Compound	Symmetry	Case	Method	Result
NaLiTiCrSe4	P2/m	m/n superlattice, m = 1, n = 1	DFT-r2SCAN	average bond length from Na to its 6 closest atoms 2.877 Å; average bond length from Li to its 6 closest atoms 2.815 Å
MoFeIr2	P4/mmm	-	WC	average DOS within approximately ±0.4 eV of the Fermi level 0.847 states/eV per atom